Simulation summary

compound, system, functional, remark, reactive adsorption energy relative to the gas-phase molecule (negative = exothermic) [eV]
H₂S on wurtzite ZnO(0001) fluorinated with 5.6 nm⁻² bridging F, "coverage 0.92 per nm², reacted: split into SH (on Zn) and H (on F), 1 S-H bond opened", RPBE-D3//r²SCAN+rVV10, not checked against measurements; the slab has an unscreened polarization field; other products may be lower, -1.03
HNEt2 adsorbed on α-cristobalite SiO2(101) with 4.9 single silanols per nm², "coverage 0.61 per nm², reacted: C4H12N (with H from the surface, unbound)", HSE06-D3//r²SCAN+rVV10, the same calculation in r2SCAN+rVV10 missed its lab check; other products may be lower, -1.01
CO₂ on Si(111) terminated by one CH₃ group per surface Si atom, "coverage 0.87 per nm², reacted: C2H3O2 (with CH3 from the surface, on Si)", ωB97M-V//r²SCAN+rVV10, not checked against measurements; other products may be lower, -0.63
"trifluoroacetylacetone (enol) adsorbed on hydroxylated monoclinic ZrO2(-111), with 4.5 bridging OH per nm²", "coverage 0.75 per nm², reacted: split into C5H4O2F3 (on Zr) and H (on O), 1 O-H bond opened", r²SCAN+rVV10, not checked against measurements; other products may be lower, -1.90
Si₅H₁₂ on clean Cu(111), "coverage 1.14 per nm², reacted: split into Si5H11 (on Cu) and H (on Cu), 1 Si-H bond opened", r²SCAN+rVV10, this method missed its lab check; other products may be lower, -3.15
hexafluoroacetylacetone (enol) adsorbed on amorphous Si3N4 with 4.3 NH2 and 4.3 NH per nm², "coverage 0.86 per nm², reacted: split into C5HO2F6 (unbound) and H (on N), 1 O-H bond opened", ωB97M-V//r²SCAN+rVV10, "not checked against measurements; one small patch, and a learned potential made the glass; the surface is metastable, as it has a lower form; other products may be lower", -1.45
HfI₄ adsorbate on a clean CoSi₂(111) substrate ending in a Si/Co/Si trilayer, "coverage 0.91 per nm², reacted: split into HfI3 (on Co and Si) and I (on Co and Si), 1 Hf-I bond opened", r²SCAN+rVV10, not checked against measurements; other products may be lower, -2.88
H2S adsorbed on amorphous InGaZnO4 with 6.9 OH per nm², "coverage 0.86 per nm², reacted: split into SH (on Zn) and H (on O), 1 S-H bond opened", RPBE-D3//r²SCAN+rVV10, "not checked against measurements; one small patch, and a learned potential made the glass; the surface is metastable, as it has a lower form; other products may be lower", -1.15
ZnMe2 adsorbed on bare RuAl(110), "coverage 1.00 per nm², reacted: split into ZnCH3 (on Ru) and CH3 (on Al and Ru), 1 Zn-C bond opened", rev-vdW-DF2, the same calculation in r2SCAN+rVV10 missed its lab check; other products may be lower, -1.95
Cl₂ on the 2×1 reconstructed Ge(100) surface terminated by one H per dimer atom, "coverage 0.78 per nm², reacted: split into 2 × Cl (on Ge), 1 Cl-Cl bond opened", RPBE-D3//r²SCAN+rVV10, not checked against measurements; other products may be lower, -2.94
"SiMe3Cl adsorbed on fluorinated β-Ga2O3(010), with 2.9 terminal F and 8.7 bridging F per nm²", "coverage 0.73 per nm², reacted: split into SiC3H9 (on F) and Cl (on Ga), 1 Si-Cl bond opened", RPBE-D3//r²SCAN+rVV10, "not checked against measurements; the surface is metastable, as it has a lower form; other products may be lower", -1.46
"SiH(NMe2)3 adsorbed on hydroxylated anatase TiO2(001), with 4.7 terminal OH per nm²", "coverage 0.78 per nm², reacted: its Si on 1 O, rearranged, and in the adsorbate 1 Si-H bond opened and 1 N-H bond formed, and in the surface 1 O-H bond opened and 1 O-H bond formed", rev-vdW-DF2//r²SCAN+rVV10, "not checked against measurements; electrons probably enter the slab's conduction band, so it's sensitive to the cell and method; the real surface's reconstruction is left out; other products may be lower", -1.31